With HLE17, we obtain for the (100) surface of MnAu2Ag6 (space group C2/m) (11.7 Å film) a work function of 4.40 eV.
With r2SCAN, we obtain for the (11-20) surface of Rh3Cu (space group P-6m2) (8.0 Å film) a work function of 4.46 eV.
Calculations on the (10-11) facet of Pt2Sn3 (space group R-3c, no. 167) (5.6 Å slab) with r2SCAN+SOC yield a work function of 4.57 eV.
Calculations on the (001) surface of Pt6Cu5As (space group Immm) (11.8 Å film) with HSE06 yield a work function of 5.05 eV.
With vdW-DF, we obtain for the (110) facet of IrPdSi2 (space group Pmc21, no. 26) (9.0 Å slab) a work function of 4.52 eV.
With rev-vdW-DF2, we obtain for the (001) facet of LaPd4Sn2 (space group P42/mnm, no. 136) (4.2 Å slab) a work function of 4.01 eV.
With r2SCAN+SOC, we obtain for the (110) surface of MgPd5Ag4 (space group P4/mmm) (6.7 Å film) (remark: doubtful: the cells may differ in a second way, such as a distortion that only some of them made, so their differences needn't come from the stated change) a work function of 4.70 eV.
With PBEsol, we obtain for the (11-20) facet of Hf2CoCuGe2 (space group P3m1, no. 156) (6.1 Å slab) a work function of 4.37 eV.
With r2SCAN, we obtain for the (001) facet of ZrPtGe (space group Pnma, no. 62) (15.3 Å slab) a work function of 4.06 eV.
Calculations on the (010) facet of RhCu5 (space group C2/m, no. 12) (3.6 Å slab) with HSE06 yield a work function of 4.66 eV.
Calculations on the (101) facet of Ba2Sr2Zn (space group I4/mmm, no. 139) (12.1 Å slab) with r2SCAN yield a work function of 2.38 eV.
Calculations on the (010) facet of WRuCu2Al6 (space group Amm2, no. 38) (8.5 Å slab) with r2SCAN+SOC yield a work function of 4.49 eV.